- orthorhombic LaY<sub>2</sub>Mg<sub>3</sub>RhIr<sub>2</sub> (space group Amm2): r2SCAN average interband contribution to Im(ε) in the 800–2500 nm range 41
- orthorhombic Cu<sub>7</sub>Ag (space group Cmmm): r2SCAN average interband contribution to Im(ε) in the 800–2500 nm range 4.2
- monoclinic Cu<sub>5</sub>Sn<sub>2</sub>S<sub>7</sub> (space group C2): r2SCAN average interband contribution to Im(ε) in the 800–2500 nm range 3.8
- Ti4Ga3 (space group P63/m): r2SCAN average interband contribution to Im(ε) in the 800–2500 nm range 40
- tetragonal TaRhIrAl (space group I-4m2): r2SCAN average interband contribution to Im(ε) in the 800–2500 nm range 25
- orthorhombic Hf<sub>2</sub>NbRh<sub>5</sub> (space group Pbam): r2SCAN average interband contribution to Im(ε) in the 800–2500 nm range 42
- orthorhombic NbNiTeSe (space group Pmna): r2SCAN+rVV10 average interband contribution to Im(ε) in the 800–2500 nm range 14
- hexagonal CuZn<sub>7</sub> (space group P-6m2): r2SCAN average interband contribution to Im(ε) in the 800–2500 nm range 14
- tetragonal MnBe<sub>12</sub> (space group I4/mmm): r2SCAN average interband contribution to Im(ε) in the 800–2500 nm range 27
- Hf2Sb (space group I4/mmm): r2SCAN average interband contribution to Im(ε) in the 800–2500 nm range 22
- tetragonal TaGe<sub>2</sub> (space group P4/nmm): r2SCAN average interband contribution to Im(ε) in the 800–2500 nm range 15
- rhombohedral Sc<sub>3</sub>Cu<sub>2</sub>Al<sub>7</sub> (space group R-3m): r2SCAN average interband contribution to Im(ε) in the 800–2500 nm range 30
- hexagonal LaIr<sub>3</sub>Si<sub>2</sub> (space group P6/mmm): r2SCAN average interband contribution to Im(ε) in the 800–2500 nm range 17
- hexagonal Mg<sub>4</sub>IrPtGe<sub>2</sub> (space group P-6m2): r2SCAN average interband contribution to Im(ε) in the 800–2500 nm range 17
- La2Ni3GaSi4 (space group P-4m2): r2SCAN average interband contribution to Im(ε) in the 800–2500 nm range 24
- orthorhombic TiNbP (space group Pnma): r2SCAN average interband contribution to Im(ε) in the 800–2500 nm range 48
- tetragonal ordered Ba<sub>0.8</sub>Sr<sub>0.2</sub>Ag (space group P4/mmm): r2SCAN average interband contribution to Im(ε) in the 800–2500 nm range 5.2
- tetragonal CuAg<sub>4</sub> (space group P4/nmm): r2SCAN average interband contribution to Im(ε) in the 800–2500 nm range 4.2
- monoclinic Y<sub>2</sub>Pd<sub>3</sub>Au<sub>2</sub> (space group C2/m): r2SCAN average interband contribution to Im(ε) in the 800–2500 nm range 29
- NiIr3 (space group Cmmm): r2SCAN average interband contribution to Im(ε) in the 800–2500 nm range 73
- orthorhombic Ca<sub>3</sub>Au<sub>2</sub>Sn<sub>3</sub> (space group Cmcm): r2SCAN average interband contribution to Im(ε) in the 800–2500 nm range 18
- orthorhombic Te (space group Pnnm): r2SCAN+rVV10 average interband contribution to Im(ε) in the 800–2500 nm range 5.7
- tetragonal LaZn<sub>2</sub>InAl (space group I-4m2): r2SCAN average interband contribution to Im(ε) in the 800–2500 nm range 30
- 4H-Au (space group P63/mmc): r2SCAN average interband contribution to Im(ε) in the 800–2500 nm range 3.0
- hexagonal UOs<sub>3</sub>B<sub>2</sub> (space group P6/mmm): r2SCAN average interband contribution to Im(ε) in the 800–2500 nm range 39
- tetragonal HfRh<sub>4</sub>Zn<sub>3</sub> (space group P4/mmm): r2SCAN average interband contribution to Im(ε) in the 800–2500 nm range 24
- Ba2Au3As (space group Fmmm): r2SCAN average interband contribution to Im(ε) in the 800–2500 nm range 18
- orthorhombic La<sub>3</sub>Ga<sub>2</sub>Al<sub>3</sub> (space group Cmcm): r2SCAN average interband contribution to Im(ε) in the 800–2500 nm range 30
- tetragonal ScHf<sub>2</sub>Ni<sub>3</sub> (space group P4/mmm): r2SCAN average interband contribution to Im(ε) in the 800–2500 nm range 28
- monoclinic Pd<sub>8</sub>AlSb<sub>2</sub> (space group C2/m): r2SCAN average interband contribution to Im(ε) in the 800–2500 nm range 38
- orthorhombic Y<sub>3</sub>SiSe<sub>2</sub> (space group Immm): r2SCAN average interband contribution to Im(ε) in the 800–2500 nm range 2.4
- tetragonal MgPt<sub>9</sub>Ga<sub>2</sub> (space group P4/mmm): r2SCAN average interband contribution to Im(ε) in the 800–2500 nm range 35